When NaSrRu8O16 (space group P4/m) is calculated with r2SCAN meta-GGA, the net spin moment is 0.1 μB per atom. When LuAg2Si2 (space group I4/mmm) is calculated with r2SCAN meta-GGA, the ρ is 8.30 g/cm^3, the signed distance to the hull of all other phases (positive above) is 40 meV/atom, the cohesive energy (E_coh) is 4.20 eV per atom and the total DOS at the Fermi energy is 0.18 per eV per atom. When tetragonal Pd1 Rb2 S6 (space group No. 84) is calculated with r2SCAN meta-GGA, the ion-clamped dielectric constant (r²SCAN) is 4.97. When tetragonal B2 Tc1 V1 (space group No. 109) (compare: mixture) is calculated with PBEsol against the same mixture, the PBEsol energy relative to the mixture of competing phases is -17 meV/atom.